{"formula": "Li4O3H3Cl", "sg": "P21/m", "xc": "DFT (r2SCAN)", "calculated band gap [eV]": 5.4}
{"formula": "ordered W0.8Mo0.2", "sg": "I4/m", "case": "temperature: 1600", "xc": "PET-MAD, by classical dynamics at 300 K", "linear thermal expansion at 300 K in dynamics under a universal potential [10⁻⁶/K]": 6.6}
{"formula": "rhombohedral sodium niobate", "sg": "R3c", "case": "wavelength: 1064", "xc": "crystal optics for second-harmonic generation (r2SCAN's bands, shifted to HSE06's gap)", "birefringence at 1064 nm": 0.070, "shortest phase-matched harmonic [nm]": 510}
{"formula": "SrNiSi", "sg": "P4/nmm", "xc": "r2SCAN+rVV10", "density [g/cm³]": 4.18, "cohesive energy [eV/atom]": 4.40, "states at Fermi level [per eV per atom]": 0.538}
{"formula": "CBrCl3", "sg": "R3m", "xc": "rev-vdW-DF2", "density [g/cm³]": 2.31, "energy above competing phases [meV/atom]": 83}
{"formula": "CsAsO2", "sg": "P-4", "xc": "DFT (r2SCAN)", "magnetic moment [μB per atom]": 0.0}
{"formula": "Be2MgP2", "sg": "P-3m1", "xc": "DFT (r2SCAN)", "remark": "without LO-TO splitting", "highest zone-center phonon [cm⁻¹]": 529}
{"formula": "AlTeBr3Cl4", "sg": "P213", "xc": "HSE06+D3", "calculated least direct gap [eV]": 3.95, "density [g/cm³]": 3.01}
{"formula": "TaI3F6", "sg": "P1", "xc": "r2SCAN+rVV10", "volume [Å³ per atom]": 24}
{"formula": "SrS3 (strontium trisulfide)", "sg": "Pmmn", "xc": "DFT (r2SCAN)", "density [g/cm³]": 2.98}
{"formula": "EuBaS6", "sg": "P-4", "xc": "PET-OMat", "rise of pressure for each kelvin at fixed volume and 300 K by a learned potential [MPa/K]": 3.25}
{"formula": "Pb2NaRbO3", "sg": "R32", "xc": "hybrid DFT (HSE06)", "magnetic moment [μB per atom]": 0.0}
{"formula": "Ga2Te3 (gallium(III) telluride)", "sg": "Cc", "xc": "DFT (r2SCAN)", "formation energy [eV per atom]": -0.4, "experimental value": "Ga2Te3 (F-43m): formation enthalpy -199 kJ/mol (298 K, calorimetry)"}
{"formula": "AgPO3 (silver metaphosphate)", "sg": "P212121", "case": "spin-unpolarized", "xc": "r2SCAN+rVV10", "formation energy [eV per atom]": -1.7}
{"formula": "Zn2CuYO4", "sg": "P-3m1", "xc": "DFT (r2SCAN)", "magnetic moment [μB per atom]": 0.0}
{"formula": "TaIn3Se2", "sg": "P-6m2", "xc": "r2SCAN+rVV10, for the best-conducting or the mean polarisation", "energy of the lowest plasmon for the best-conducting or the mean polarisation [eV]": 4.19}
{"formula": "In3BiEr2O9", "sg": "P63cm", "case": "temperature: 300", "xc": "Boltzmann equation in PET-OMat, on a structure that the potential relaxed and DFT didn't", "mean lattice thermal conductivity at 300 K by the Boltzmann equation in a learned potential [W/(m K)]": 4.64, "lattice thermal conductivity in its best direction at 300 K by the Boltzmann equation in a learned potential [W/(m K)]": 5.50, "lattice thermal conductivity in its worst direction at 300 K by the Boltzmann equation in a learned potential [W/(m K)]": 4.21, "ratio of the best direction's lattice thermal conductivity to the worst's at 300 K by the Boltzmann equation in a learned potential": 1.31, "mean lattice thermal conductivity with one isotope of each element at 300 K by the Boltzmann equation in a learned potential [W/(m K)]": 4.74, "mean width of the phonons, as a share of their frequency, at 300 K by the Boltzmann equation in a learned potential [%]": 3.1}
{"formula": "SnO", "sg": "Pmc21", "case": "gap: HSE06, wavelength: 589, thickness: 500", "xc": "r2SCAN with independent particles and HSE06's gap", "electronic permittivity by independent particles": 6.67}
{"formula": "Sn4Hg6Na3F23", "sg": "P1", "xc": "DFT (r2SCAN)", "density [g/cm³]": 5.58, "energy above competing phases [meV/atom]": 38, "cohesive energy [eV/atom]": 3.41}
{"formula": "ordered Ba0.75Sr0.25Sn0.75Si0.25", "sg": "Pmn21", "xc": "DFT (r2SCAN)", "magnetic moment [μB per atom]": 0.0}
{"formula": "TiZnRb2O4", "sg": "I-4", "xc": "DFT (r2SCAN)", "density [g/cm³]": 4.21, "energy above competing phases [meV/atom]": 8, "cohesive energy [eV/atom]": 4.74}
{"formula": "Re2Bi4O13", "sg": "P21/c", "xc": "a learned potential, harmonic, on a structure that the potential relaxed and DFT didn't", "lowest optical phonon at Γ (negative if imaginary) by a learned potential [cm⁻¹]": -71, "highest phonon at Γ without the LO shift by a learned potential [cm⁻¹]": 980, "lowest phonon among the waves that double the cell (negative if imaginary) by a learned potential [cm⁻¹]": -66, "most imaginary phonon (negative, or 0 if there is none) by a learned potential [cm⁻¹]": -71, "top of the phonon spectrum by a learned potential [cm⁻¹]": 981}
{"formula": "TaNb2GaB4", "sg": "P-6m2", "xc": "DFT (PBEsol)", "density [g/cm³]": 8.98, "states at Fermi level [per eV per atom]": 0.35}
{"formula": "Na3SbAs2F18", "sg": "R-3", "xc": "r2SCAN, of the electrons alone, at long wavelengths", "refractive index": 1.369, "birefringence": 0.004}
{"formula": "LiAl (lithium aluminide)", "sg": "Pm-3m", "xc": "DFT (r2SCAN)", "density [g/cm³]": 1.84, "cohesive energy [eV/atom]": 2.67, "states at Fermi level [per eV per atom]": 0.225, "experimental value": "LiAl (δ, cubic, Fd-3m): density 1.725 g/cm³"}
{"formula": "Si4O13P2", "sg": "P-1", "xc": "DFT (r2SCAN)", "density [g/cm³]": 2.44, "cohesive energy [eV/atom]": 5.97}
{"formula": "WIn6O12", "sg": "R-3", "xc": "DFT (r2SCAN)", "electronic permittivity": 4.83, "lowest optical vibration at Γ [cm⁻¹]": 93, "highest vibration at Γ, with the longitudinal shift [cm⁻¹]": 819}
{"formula": "Sr2CN2F2", "sg": "P-3m1", "xc": "r2SCAN+rVV10", "magnetic moment [μB per atom]": 0.0}
{"formula": "Ti3Te", "sg": "Pm-3m", "xc": "DFT (PBEsol)", "magnetic moment [μB per atom]": 0.0}
{"formula": "WTeO5", "sg": "P2/c", "xc": "r2SCAN+rVV10", "formation energy [eV per atom]": -1.8}
{"formula": "Bi2PbSe4", "sg": "R-3m", "xc": "r2SCAN+rVV10", "density [g/cm³]": 7.70, "energy above competing phases [meV/atom]": 1, "cohesive energy [eV/atom]": 3.22}
{"formula": "Cs2U2O7 (cesium diuranate)", "sg": "C2/m", "case": "temperature: 300", "xc": "DFT (r2SCAN)", "lattice thermal conductivity in its best direction at 300 K by the Boltzmann equation in r2SCAN [W/(m K)]": 1.90, "lattice thermal conductivity in its worst direction at 300 K by the Boltzmann equation in r2SCAN [W/(m K)]": 0.75, "ratio of the best direction's lattice thermal conductivity to the worst's at 300 K by the Boltzmann equation in r2SCAN": 2.52, "mean lattice thermal conductivity with one isotope of each element at 300 K by the Boltzmann equation in r2SCAN [W/(m K)]": 1.46, "mean width of the phonons, as a share of their frequency, in r2SCAN at 300 K [%]": 4.5, "share of the lattice thermal conductivity that is tunnelling between modes in r2SCAN at 300 K [%]": 19}